## InBP2 (R3m), (11-20) surface, 7.3 Å film
HISS results
remark: doubtful: this k-mesh is coarse for a metal
conduction band minimum below the vacuum level: 4.01 eV